First-principles data

With HLE17, we obtain for PbHg2TeSSe (space group P21) an electron effective mass of 0.39 m_e.

Calculations on Nb2Co (space group I4/mcm) (-3% biaxial strain in the (110) plane) with PET-OMAD-S (machine-learned potential) yield a volume of 14.8 Å³/atom.

Calculations on SrYAgSe3 (space group No. 12) with mBEEF yield a volume of 26.7 Å³/atom.

Calculations on CdZnTe2 (space group No. 160) with DFT-LDA (remark: doubtful: the result may owe much to the strain of another method's geometry) yield a computed band gap of 0.49 eV.

With rev-vdW-DF2, we obtain for Ga4AlAsP4 (space group No. 160) a hole mass (harmonic mean over directions) of 0.206 m_e.

With PBEsol+DMFT, we obtain for CuPdAs (space group P4/nmm) (on the lattice of RhPdAs) a largest lasting moment of a d shell in the paramagnet of 0.021 μB, a largest instantaneous moment of a d shell of 0.746 μB and a mass enhancement of the quasiparticles of 1.025.

With DFT (PBEsol), we obtain for BaSrPd4Sn4 (space group P-1) a volume of 23.9 Å³/atom.

With SG4, we obtain for InBiO2 (space group R-3m) (remark: without LO-TO splitting) a highest zone-center phonon of 509 cm-1.

Calculations on Hg3ZnTe4 (space group No. 6) (-3.6% uniaxial deformation along [100]) with Stillinger-Weber (force field) (remark: without LO-TO splitting) yield a highest zone-center phonon of 257 cm-1.

Calculations on Lu2SbTe (space group P4/mmm) with r2SCAN meta-GGA yield a volume of 27.7 Å³/atom.

Calculations on TiTaPtAl3 (space group No. 38) with DFT (PBEsol) yield a resistivity at 300 K of 20.5 μΩ cm.

Calculations on RbKH2 (space group No. 160) with SevenNet-0 (machine-learned potential) yield a bulk modulus of 14 GPa.

Calculations on Li2Au2SnPbO4 (space group No. 5) with HSE06 hybrid DFT yield a computed smallest direct gap of 2.130 eV and a hole mass (harmonic mean over directions) of 0.553 m_e.

With HSE06 hybrid DFT, we obtain for Li2GeSe3 (space group Imm2) (+1% biaxial strain in the (001) plane) a lattice constant a of 3.947 Å, a lattice constant b of 12.24 Å, a lattice constant c of 5.912 Å, a density of 3.761 g/cm³, a mean distance to the nearest neighbour of 2.399 Å and a shortest distance from Se to its first shell of neighbours of 2.305 Å.

With DFT-LDA, we obtain for Si2S3 (space group No. 166) a volume of 16.8 Å³/atom.

With GAM, we obtain for In2SbBi (space group No. 122) (remark: without LO-TO splitting) a highest zone-center phonon of 144 cm-1.